Simulation summary

- bare tungsten(110), reaction Hf(NEtMe)4 → Hf(NEtMe)3* + NEtMe* (Hf(NEtMe)4 = tetrakis(ethylmethylamido)hafnium) at a full inhibitor layer of butanethiol (bound by BuSH → C4H9S* + ½ H2; 6.1 per nm²), less one molecule per cell,, 1.48 nm² supercell: r²SCAN+rVV10 (remark: not checked against measurements; from a constrained structure, not a true saddle; the reference layer relaxed to a lower form) transition-state energy (relative to the separated reactants) 6.47 eV, activation barrier (from the adsorbed state) 7.19 eV, shift of the transition-state energy by the inhibitor (inhibited less uninhibited surface, each at its best site) 9.74 eV
- a-HfO2 with a surface OH coverage of 6.7 per nm², reaction O-H* + Hf(NMe2)4 → O-Hf(NMe2)3* + HNMe2 (Hf(NMe2)4 = tetrakis(dimethylamido)hafnium) at a full inhibitor layer of butyltrihydroxysilane (bound by Si(nBu)(OH)3 + OH* → SiC4H11O3* + H2O; 4.2 per nm²), less one molecule per cell,, surface cell area 1.19 nm², p = 10 Pa: transition-state theory on ωB97M-V//r²SCAN+rVV10 (remark: not checked against measurements; one patch of a glass that a learned potential made; the inhibitors move aside, over an unknown barrier; the reference layer relaxed to a lower form; with estimated vibrations) log10 of the net rate per site in s⁻¹, ignoring competing reactions (150 °C) -27.6, log10 of the net rate per site in s⁻¹, ignoring competing reactions (250 °C) -23.4, log10 of the net rate per site in s⁻¹, ignoring competing reactions (350 °C) -20.5